Simulation summary

Task: estimate the HSE06 result for Ca2MgTeO6 (space group C2/m, no. 12).
Answer: mean distance d_avg of the 12 nearest atoms from the Ca site 2.764 angstrom

Q: What does PBEsol give for CaIn4Bi2 (space group C2/m, no. 12)?
A: The mean distance d_avg of the 12 nearest atoms from the Ca site is 3.422 angstrom.